| Formula | Method | Remark | log10 k_uni (s⁻¹) in the high-pressure limit at 200 °C | log10 k_uni (s⁻¹) in the high-pressure limit at 300 °C | log10 k_uni (s⁻¹) in the high-pressure limit at 400 °C |
|---|---|---|---|---|---|
| the gas-phase reaction Sr(NEt2)2 → SrH(NEt2) + EtN=CHMe | transition-state theory on ωB97M(2)//PBE0-D3(BJ) | not checked against measurements; the saddle lies below the separated products | 2.6 | 4.7 | 6.0 |
| gas-phase reaction Y(iBu)3 → YH(iBu)2 + Me2C=CH2 | transition-state theory on ωB97M(2)//PBE0-D3(BJ) | not checked against measurements; the saddle lies below the separated products | 5.9 | 7.2 | 8.1 |
| gas-phase reaction SnH3(OtBu) → SnH2 + tBuOH | transition-state theory on r2SCAN-D4//PBE0-D3(BJ) | not checked against measurements | -6.2 | -2.8 | -0.4 |
| the gas-phase reaction SiMe3(NiPr2) → SiMe3(NHiPr) + propene | transition-state theory on ωB97M-V//PBE0-D3(BJ) | not checked against measurements | -18.0 | -12.6 | -8.7 |
| gas-phase reaction SiH2(NEt2)2 → SiH2(NHEt)(NEt2) + C2H4 | transition-state theory on ωB97M(2)//PBE0-D3(BJ) | not checked against measurements | -19.1 | -13.5 | -9.5 |
| gas-phase reaction MoHI3 → MoI2 + HI | transition-state theory on CCSD(T)//ωB97M-V | not checked against measurements; the program warned about an electronic state; the products need a change of spin | -15.7 | -10.4 | -6.8 |
| gas-phase reaction TeH(NHMe) → Te + MeNH2 | transition-state theory on ωB97M(2)//PBE0-D3(BJ) | not checked against measurements; the products need a change of spin | -3.4 | -0.5 | 1.5 |
| gas-phase reaction Ta(NtBu)(NEt2)3 → Ta(NtBu)(NHEt)(NEt2)2 + C2H4 | transition-state theory on ωB97M-V//PBE0-D3(BJ) | not checked against measurements | -17.7 | -12.2 | -8.4 |
| gas-phase reaction Ga(NiPr2)3 → GaH(NiPr2)2 + iPrN=CMe2 | transition-state theory on r2SCAN-D4//PBE0-D3(BJ) | not checked against measurements | -2.8 | 0.0 | 1.9 |
| gas-phase reaction Al(iBu)3 → AlH(iBu)2 + Me2C=CH2 | transition-state theory on ωB97M(2)//PBE0-D3(BJ) | not checked against measurements | 1.0 | 3.3 | 4.9 |
| the gas-phase reaction Hf(NMe2)3(OMe) → HfH(NMe2)3 + HCHO | transition-state theory on CCSD(T)//PBE0-D3(BJ) | not checked against measurements; the saddle lies below the separated products | -14.2 | -9.4 | -5.9 |
| gas-phase reaction BiH2(NEt2) → BiH2(NHEt) + C2H4 | transition-state theory on ωB97M-V//PBE0-D3(BJ) | not checked against measurements | -14.5 | -9.6 | -6.2 |
| gas-phase reaction TiHCl3 → TiCl2 + HCl | transition-state theory on ωB97M-V//PBE0-D3(BJ) | not checked against measurements; spin-contaminated; the products need a change of spin | -7.9 | -4.0 | -1.3 |
| gas-phase reaction GaCl2(NHiPr) → GaCl2(NH2) + propene | transition-state theory on ωB97M(2)//PBE0-D3(BJ) | not checked against measurements; the program warned about an electronic state | -22.5 | -16.2 | -11.8 |
| gas-phase reaction Ti(NiPr2)4 → Ti(NHiPr)(NiPr2)3 + propene | transition-state theory on ωB97M(2)//PBE0-D3(BJ) | not checked against measurements | -18.0 | -12.5 | -8.6 |
| gas-phase reaction Ti(vinyl)(NMe2)3 → TiH(NMe2)3 + C2H2 | transition-state theory on ωB97M(2)//PBE0-D3(BJ) | not checked against measurements | -9.3 | -5.4 | -2.6 |
| the gas-phase reaction SnH3(nPr) → SnH2 + C3H8 | transition-state theory on ωB97M-V//PBE0-D3(BJ) | not checked against measurements | -12.4 | -7.8 | -4.6 |
| gas-phase reaction Sb(NEtMe)3 → Sb(NHMe)(NEtMe)2 + C2H4 | transition-state theory on ωB97M-V//PBE0-D3(BJ) | not checked against measurements | -16.0 | -10.9 | -7.3 |
| the gas-phase reaction Si(iPr)F3 → SiHF3 + propene | transition-state theory on r2SCAN-D4//PBE0-D3(BJ) | not checked against measurements | -23.4 | -17.0 | -12.5 |
| gas-phase reaction SnMe3(NHiPr) → SnHMe3 + HN=CMe2 | transition-state theory on CCSD(T)//PBE0-D3(BJ) | not checked against measurements | -13.6 | -8.9 | -5.5 |
| the gas-phase reaction GeMe3(iPr) → GeHMe3 + propene | transition-state theory on ωB97M(2)//PBE0-D3(BJ) | not checked against measurements | -31.4 | -23.6 | -18.0 |
| gas-phase reaction GeCl3(NEtMe) → GeHCl3 + MeN=CHMe | transition-state theory on PBE0-D3(BJ) | not checked against measurements | -16.2 | -11.1 | -7.5 |
| gas-phase reaction Y(tBu)3 → YH(tBu)2 + Me2C=CH2 | transition-state theory on ωB97M-V//PBE0-D3(BJ) | not checked against measurements; the saddle lies below the separated products | 6.6 | 7.8 | 8.6 |
| gas-phase reaction SiH2Br2 → SiHBr + HBr | transition-state theory on r2SCAN-D4//ωB97M-V | not checked against measurements; the saddle lies below the separated products | -13.7 | -8.8 | -5.3 |